First-principles data

At the HISS + transition-state theory with a kT/h prefactor level, an N dangling bond (backed by three Ga) near the interface of HfO2 on GaN(0001) (1.1 Å into the GaN from interface 2, the N face, (000-1), of GaN against HfO2, total charge +1, reaction: N-H + H on an anion → bare N + H2) (remark: one path at one site in one model; the bonds that change differ from those named; may include a change elsewhere in the stack; more than one step, with one saddle converged; a lower spin state wasn't relaxed; not checked against measurements) shows an order of magnitude, log10(k/s⁻¹), of the forward rate with zero-point vibrational energy correction at 125 °C of -59.8 and an order of magnitude, log10(k/s⁻¹), of the forward rate with zero-point vibrational energy correction at 400 °C of -29.9.

At the HSE06 on r2SCAN geometries level, a Ga atom (bonded to 3 O and 1 H; to 4 O without the defect; 1.75 Å from the defect) at an O vacancy holding two H (charge 0; as two H on metals; the missing O was bonded to 3 Ga; nearest metals Ga at 1.8 Å, Ga at 1.9 Å, Ga at 2.0 Å, Ga at 2.8 Å and Ga at 3.2 Å) in amorphous Ga2O3 (remark: such values missed their lab check; a learned potential made the glass) shows a nuclear quadrupole coupling constant C_Q of ⁷¹Ga of 27.7 MHz.